When SrCuO2Br (space group Cmcm, no. 63) is calculated with r2SCAN+rVV10, the calculated smallest valence-to-conduction band separation at the same k-point is 1.51 eV.
When NaFeS2 (space group R3, no. 146) is calculated with DFT-r2SCAN, the calculated VBM–CBM gap is 1.27 eV.
We ran DFT-r2SCAN on ordered NaFeTe0.5Se1.5 (space group C2, no. 5) and found that its V/N is 28.0 Å^3/atom.
When SrLuCuS3 (space group Cmcm) is calculated with DD-r2SCANH with spin-orbit coupling, the smallest vertical gap relative to the band gap E_g, both from DD-r2SCANH is 0.24 eV.